Simulation summary

r²SCAN+rVV10 predicts that Nb4Mo10P7S14 in #150 has a formation energy per atom of -0.94 eV/atom.
DFT-r2SCAN gives the Y4NiS3 (10-1) surface in #13 (spin polarization neglected) a specific surface energy of 0.84 J m-2.
DFT-r2SCAN predicts that the (100) surface of Ba4TiN4 in P-1 (remark: perhaps lowered by a distortion) has a specific surface energy of 0.56 J m-2.
DFT-r2SCAN gives DyHCl in #129 a shear modulus of 20 GPa and a Young's modulus of elasticity of 49 GPa.
DFT-r2SCAN predicts that Hf3GeSe7 in #147 has a volume of 25.9 Å^3/atom.
DFT-r2SCAN predicts that interstitial H (H_i) in Sc3ZrP4 in #221 has a H–host binding energy for a single guest atom of -1.21 eV, a volume change on inserting one H atom of 1.6 Å3 and a change in total magnetization of the cell upon insertion of one H atom of 0.00 Bohr magnetons.
DFT-r2SCAN predicts that Pt4Cu5 in #139 has a volume of 13.2 Å^3/atom.
DFT-r2SCAN predicts that the (0001) surface of Ag2ScS2Cl in P-3m1 has a specific surface energy of 0.24 J m-2.